First-principles data

With r2SCAN+rVV10, we obtain for PtTe2 in R-3m a heat of formation of -0.40 eV/atom. Experimentally, PtTe2 (P-3m1) has a formation enthalpy of -14 kcal/mol (298 K).
With r2SCAN, we obtain for B4Co2Rh2Y in No. 105 a heat of formation of -0.49 eV/atom.